1. Bi4Sb4Te3Se3 [Cm]: LDA formation energy from the elements -0.15 eV atom⁻¹
2. A15 Nb3Ga: GGA-PBE formation energy from the elements -0.19 eV atom⁻¹
3. RuCuAl [F-43m], (110) surface, 4.0 Å film: r²SCAN surface energy γ 1.39 J/m2
4. monoclinic Cu3In2AlO6 [C2/m, #12], (100) face, 14.1 Å thick layer: MACE-MPA-0 (machine-learned potential) surface energy γ 1.58 J/m2
5. trigonal Ge2SiC [P3m1, #156], (11-20) face, 5.3 Å thick layer: LDA (remark: doubtful) vacuum work function 4.76 eV
6. rhombohedral MgZn4S5 [R3m, #160], (11-20) face, 7.8 Å thick layer: HSEsol calculated bandgap 3.80 eV
7. rhombohedral Pb5S3Se2 [R-3m, #166]: r²SCAN cell length a 4.282 angstrom, c lattice constant 52.44 angstrom, crystallographic density D_x 7.718 g/cm^3, avg. NN distance r_NN 3.020 angstrom, minimum atomic pair distance r_min 2.996 angstrom
8. ZrSi2 [Fddd], (110) surface, 4.4 Å film: GGA-PBE avg. NN distance r_NN 2.500 angstrom, slab thickness d between the centres of the outermost atoms 2.930 angstrom, minimum atomic pair distance r_min 2.408 angstrom
9. alpha-NiS, (10-10) face, 9.0 Å thick layer: GGA-PBE avg. NN distance r_NN 2.338 angstrom, slab thickness d between the centres of the outermost atoms 7.833 angstrom, minimum atomic pair distance r_min 2.325 angstrom
10. CuPt-ordered InAlP2 [R3m], Sn substituting for In, 1 in 7: r²SCAN calculated maximum bandgap in the neighbourhood of the Fermi energy 1.509 eV, calculated HOMO-LUMO energy gap ΔE_HL 0.000 eV; vs expt.: Al0.5In0.5P (alloy, F-43m): smallest direct gap 2.61 eV (film, 6e+17 carriers per cm³, p-type cladding layer in laser structure, photoreflectance)
11. tetragonal CaIn2Si2 [P4mm, #99], lanthanum atom occupying a calcium lattice site, 25% La substitution: optB88-vdW average DOS within approximately ±0.4 eV of the Fermi level 0.219 states/eV per atom
12. cubic K4BrCl3 [Pm-3m, #221]: GGA-PBEsol atomic volume 31.7 A^3/atom
13. TaNbP2 [Pc]: PET-OMat-S (machine-learned potential) atomic volume 16.0 A^3/atom
14. tetragonal TaNbC2 [P4/mmm, #123], (110) face, 6.7 Å thick layer: GGA-PBE vacuum work function 3.46 eV
15. rhombohedral CuOsO3 [R-3c, #167], gold atom occupying a copper lattice site, on 1 of 8 sublattice sites: GGA-PBE average DOS within approximately ±0.4 eV of the Fermi level 0.706 states/eV per atom
16. Ga2Al2PN3 [Fmm2]: optB88-vdW (remark: doubtful: it includes the strain energy of another functional's geometry) ΔH_mix relative to GaAlP2 (P-4m2) and GaAlN2 (P-4m2) 176.1 meV/atom
17. trigonal HfSSe [P3m1, #156]: r²SCAN m_e* 0.54 m_e
18. tetragonal Sn5Si2Ge [I-42m, #121]: GGA-PBEsol atomic volume 29.2 A^3/atom
19. MoSe2, sheet: GGA-PBE vacuum work function 4.98 eV
20. rhombohedral Mo6SbS8 [R-3, #148], neutral antimony antisite on the sulfur site (next to 3 Mo and 1 Sb), supercell size: 30 atoms, reference: pure elements: GGA-PBE (remark: doubtful: it includes the strain energy of another functional's geometry) ΔE_f 3.48 eV
21. tetragonal Si3GeO8 [P-4m2, #115]: HSE06+D3(BJ) calculated bandgap 6.55 eV
22. Ti3NbCN3 [R3m], neutral C vacancy, 32-atom cell, from the pure elements: GGA-PBEsol ΔE_f 0.95 eV
23. hexagonal Sc2V [P-6m2, #187]: GGA-PBEsol average DOS within approximately ±0.2 eV of the Fermi level 1.106 states/eV per atom, average Fermi velocity 2.507 10⁵ m/s, spin polarization near the Fermi level -43.95 %, highest spin moment of any atom 0.918 μB
24. W2GeSi3 [P2/m], Sb substituting for Ge, 1 in 4: GGA-PBEsol ΔE_sub 1.76 eV
25. trigonal InAlPAs [P3m1, #156], neutral vacant arsenic site (next to 3 Al and 1 In), 36 atoms per supercell: r²SCAN (remark: doubtful) net spin magnetic moment per cell 0.334 μB, highest spin moment of any atom 0.028 μB
26. anti-CdI2-type Ti2O: GGA-PBE average DOS within approximately ±0.2 eV of the Fermi level 0.372 states/eV per atom
27. trigonal MoSeTe [P-3m1, #164], sheet, thickness of 2 layers: PBE+D3(BJ) calculated bandgap 1.02 eV
28. Bh CoPt [P-6m2, #187], (11-20) face, 6.7 Å thick layer: GGA-PBEsol net magnetization 1.16 μB per atom
29. trigonal Ga6As5N [P31m, #157]: GGA-PBEsol formation energy from the elements -0.28 eV atom⁻¹
30. tetragonal In5P3As2 [I-4m2, #119], (100) face, 8.4 Å thick layer: PBE+D3(BJ) ionization energy 5.12 eV
31. MgCdCl4, neutral Mg vacancy in a sheet, 24-atom cell: GGA-PBEsol net spin magnetic moment per cell 2 μB, highest spin moment of any atom 0.190 μB
32. monoclinic Ga3Al2P5 [Cm, #8]: PBE+D3(BJ) formation energy from the elements -0.47 eV atom⁻¹